DFT results

Formula & Space group & System & Method & Ionization potential [eV] \\
\hline
CuPN$_{2}$(110) slab & No. 122 & film thickness 6.2 Å & r2SCAN meta-GGA & 5.7 \\